Calculated properties

Sr7Ni2Pd15 (space group P-3m1), (0001) surface | DFT (PBEsol) | WF: 2.55 eV
rutile-type RuO₂(100) surface | r2SCAN meta-GGA | WF: 5.95 eV [measured: RuO2 (P42/mnm): work function = 4.9 eV]